Calculated properties

Formula; Symmetry; System; Functional; Substitution energy [eV]
IrPS3Se; P-1; Sb substituting for Se, 1 in 6; r2SCAN+D3(BJ); 1.3